First-principles data

formula	case	theory	remark	mean cation Bader charge QB in cation layer 1 from the surface, averaged over the upper and lower faces [e]	mean cation Bader charge QB in cation layer 2 from the surface, averaged over the upper and lower faces [e]	mean cation Bader charge QB in cation layer 3 from the surface, averaged over the upper and lower faces [e]
unsupported (001) nanosheet of 6 cation layers taken from the θ polymorph of Al₂O₃ (C2/m)	indexed with a = 11.8 Å, b = 2.9 Å, c = 5.6 Å, (2×1) slab, each surface with 2 adsorbed HCl per 34 Å²	r2SCAN+rVV10	not checked against measurements	2.50	2.50	2.50